scalar-relativistic Hartree-Fock predicts that an isolated pair of neutral F and Te atoms (lowest electronic state found, relative to the separate atoms) (remark: not checked against measurements) has an interaction energy (1.1 Å apart) of 45.61 eV, an interaction energy (1.2 Å apart) of 25.79 eV, an interaction energy (1.3 Å apart) of 13.82 eV, an interaction energy (1.4 Å apart) of 6.693 eV, an interaction energy (1.5 Å apart) of 2.551 eV and an interaction energy (1.6 Å apart) of 0.237 eV.